LiInHfBr6 [P-31c] by r²SCAN+rVV10 -> mean Bader charge (Li) 0.91 e, mean Bader charge (In) 0.79 e, mean Bader charge (Hf) 2.32 e, mean Bader charge (Br) -0.67 e
MnPt$_{6}$Ga [P4/mmm] by DFT (r2SCAN) -> mean Bader charge (Mn) 1.13 e, mean Bader charge (Pt) -0.36 e, mean Bader charge (Ga) 1.00 e
Ca12Cu6In [Im-3] by DFT (r2SCAN) -> mean Bader charge (Ca) 1.20 e, mean Bader charge (Cu) -1.77 e, mean Bader charge (In) -3.04 e
Rb2MgGeBr6 [Fm-3m] by r²SCAN+rVV10 -> mean Bader charge (Rb) 0.88 e, mean Bader charge (Mg) 1.71 e, mean Bader charge (Ge) 1.06 e, mean Bader charge (Br) -0.76 e
CsErZnSe$_{3}$ [Cmcm] by r²SCAN+rVV10 -> mean Bader charge (Cs) 0.81 e, mean Bader charge (Er) 1.90 e, mean Bader charge (Zn) 0.73 e, mean Bader charge (Se) -1.15 e
Tl2YInCl6 [R3] by r²SCAN+rVV10 -> mean Bader charge (Tl) 0.77 e, mean Bader charge (Y) 2.17 e, mean Bader charge (In) 0.82 e, mean Bader charge (Cl) -0.75 e
La$_{3}$MgIr [P$\bar{1}$] by DFT (r2SCAN) -> mean Bader charge (La) 0.94 e, mean Bader charge (Mg) -0.82 e, mean Bader charge (Ir) -2.00 e
C5H6AgN3O2 [#43] by r²SCAN+rVV10 -> mean Bader charge (Ag) 0.68 e, mean Bader charge (C) 0.73 e, mean Bader charge (O) -0.89 e, mean Bader charge (N) -0.98 e, mean Bader charge (H) 0.06 e
TiZn5 [Immm] by DFT (r2SCAN) -> mean Bader charge (Ti) 1.22 e, mean Bader charge (Zn) -0.24 e
Ba5(PO4)3Br [P63/m] by DFT (r2SCAN) -> mean Bader charge (Ba) 1.66 e, mean Bader charge (P) 3.85 e, mean Bader charge (O) -1.59 e, mean Bader charge (Br) -0.77 e
NdCoSb$_{2}$ [P4/nmm] by DFT (r2SCAN) -> mean Bader charge (Nd) 1.52 e, mean Bader charge (Co) -0.23 e, mean Bader charge (Sb) -0.65 e
Y$_{5}$Te$_{4}$S [I4/mmm] by r²SCAN+rVV10 -> mean Bader charge (Y) 1.60 e, mean Bader charge (Te) -1.54 e, mean Bader charge (S) -1.82 e
Ba$_{2}$SrF$_{6}$ [Immm] by DFT (r2SCAN) -> mean Bader charge (Ba) 1.71 e, mean Bader charge (Sr) 1.73 e, mean Bader charge (F) -0.86 e
Ta$_{2}$Mn [Cmcm] by DFT (r2SCAN) -> mean Bader charge (Ta) 0.37 e, mean Bader charge (Mn) -0.73 e
V$_{2}$RuRh [Amm2] by DFT (r2SCAN) -> mean Bader charge (V) 1.06 e, mean Bader charge (Ru) -0.98 e, mean Bader charge (Rh) -1.14 e
Mg$_{3}$VO$_{4}$ [Pm$\bar{3}$m] by r²SCAN+U -> mean Bader charge (Mg) 1.75 e, mean Bader charge (V) 1.46 e, mean Bader charge (O) -1.67 e